Calculated properties

r²SCAN predicts that Mg3PdPt2In3 (space group P-62m) has an ε_2^inter(3 eV) of 7.8 and an ε_2^inter(5 eV) of 5.5.